First-principles data

orthorhombic GeHfO₈Sn₂ (space group No. 25)
functional: rVV10
effective mass of electrons: 0.18 m_e